W(110)/a-Al2O3/W(110) (+6.2 O/nm²), W atom (bonded to 2 O at 2.02 to 2.10 Å and 7 W at 2.67 to 3.20 Å; bonded to the added O; in the electrode's outer plane) at interstitial O (1.3 Å outside the electrode's outer plane) in a stack by r2SCAN ΔSCF (remark: atoms' shifts narrowly missed their lab check; one small model of the interface; the stack has a lower, rebuilt form) → W 4f7/2 XPS peak position in binding energy (EF = 0, calibrated to one measured peak) 31.49 eV, W 4f CLS vs. the average BE in the defect-free electrode interior 0.38 eV
bare W(110), surface W atom (bonded to 10 W, and to O and C of the adsorbate; 0.1 Å above the adsorbate-free surface's top heavy atom; one of 3 alike) beside the adsorbed product of the step Ni(CO)4 → Ni(CO)3* + CO*, coverage 0.88 per nm² by r2SCAN ΔSCF on r2SCAN+rVV10 geometries (remark: its lab check passed, but had no case like this; the product may have lower forms) → W 4f7/2 core-level binding energy (CLBE, Fermi-level reference, aligned to one measured peak) 31.49 eV, XPS chemical shift of W 4f7/2 from the substrate component 0.10 eV, W 4f7/2 initial-state shift vs. the substrate line 0.26 eV, final-state contribution to the W 4f7/2 core-level shift relative to the substrate peak -0.16 eV
clean InP(110), W atom (in F5W; bonded to 5 F, and to P of the surface) of the adsorbed product of the step WF6 → WF5* + F*, coverage 0.68 × 10¹⁴ cm⁻² by r2SCAN ΔSCF on r2SCAN+rVV10 geometries (remark: its lab check passed, but had no case like this; its calibration, in a metal, may not carry over; the product may have lower forms; less sure, as electrons probably drifted into a level that the hole pulls down; less sure for a transition metal in a compound) → binding energy Eb of the tungsten 4f7/2 level with respect to the vacuum level of the surface without adsorbates (calibrated to one measured line) 40.30 eV
β-Si3N4(0001) with 6.0 NH2 and 6.0 NH per nm², W atom (in a molecule with no bond to the surface; bonded to 4 N) of intact adsorbed W(NtBu)2(NMe2)2, coverage 0.67 per nm² by HSE06 ΔSCF on r2SCAN+rVV10 geometries (remark: its lab check passed, but had no case like this; its calibration, in a metal, may not carry over; less sure for a transition metal in a compound) → binding energy Eb of the tungsten 4f7/2 level with respect to the vacuum level of the surface without adsorbates (calibrated to one measured line) 37.68 eV
monoclinic HfO2(010) between W(110) electrodes with 5.6 more O per nm², W atom (bonded to 1 C at 2.03 Å, 1 O at 2.55 Å and 9 W at 2.65 to 3.19 Å; bonded to the added C; in the electrode's outer plane) at C on O's site (1.5 Å outside the electrode's outer plane) in a stack by LAK ΔSCF on r2SCAN geometries (remark: atoms' shifts narrowly missed their lab check; one small model of the interface) → W 4f7/2 XPS peak position in binding energy (EF = 0, calibrated to one measured peak) 31.04 eV, W 4f CLS vs. the average BE in the defect-free electrode interior -0.12 eV
amorphous Al2O3 on amorphous In3GaZn2O8, added W atom (bonded to 6 O at 1.78 to 2.17 Å; 6.6 Å into the amorphous In3GaZn2O8 from the interface) at W on In's site with added H (charge +3; spin moment 1 μB; 7.0 Å into the amorphous In3GaZn2O8 from the interface) in a stack by HSE06 ΔSCF (remark: atoms' shifts narrowly missed their lab check; one small model of the interface; the mean of any spin-split line; includes a wider rearrangement of the stack) → W 4f7/2 peak position (binding energy, amorphous In3GaZn2O8 VBM at zero, calibrated to one experimental peak) 32.90 eV
monoclinic HfO2(-111) hydroxylated to 2.3 bridged and 2.3 terminal OH groups/nm², W atom (in C8H19N2OW; bonded to 2 N and O, and to 2 O of the surface) of the adsorbed product of the step O-W(NtBu)2(NMe2)* + H2O → O-W(NtBu)2(OH)* + HNMe2 (earlier: W(NtBu)2(NMe2)2 binds at O-H and loses NMe2 as HNMe2), coverage 0.76 × 10¹⁴ cm⁻² by PBEsol ΔSCF on r2SCAN+rVV10 geometries (remark: its lab check passed, but had no case like this; its calibration, in a metal, may not carry over; the product may have lower forms; less sure for a transition metal in a compound) → binding energy Eb of the tungsten 4f7/2 level with respect to the vacuum level of the surface without adsorbates (calibrated to one measured line) 38.79 eV